Calculated properties

Calculations on Ca6Ge2ON (Fm-3m) with r2SCAN meta-GGA yield a states at the Fermi level of 0.48 per eV per atom. With HSE06 hybrid DFT, we obtain for monoclinic RbBe$_2$P$_3$O$_{10}$ (C2/c) a calculated least direct gap of 7.63 eV and a calculated band gap with spin-orbit coupling of 7.60 eV. Calculations on U2AsON (P3m1) with r2SCAN meta-GGA yield a unscreened plasma energy of free electrons of 0.50 eV, a lowest plasmon of 16.55 eV, a sunlight absorbed by an opaque piece of 63 %, a daylight through a 10 nm film of 40 % and a mean interband ε2 from 800 to 2500 nm of 16. Calculations on orthorhombic MgTaB$_4$ (Immm) with r2SCAN meta-GGA yield an absorption of a small sphere in water (400 to 700 nm) of 17 μm²/μm³ and an absorption of a small sphere in water (700 to 1350 nm) of 6.6 μm²/μm³.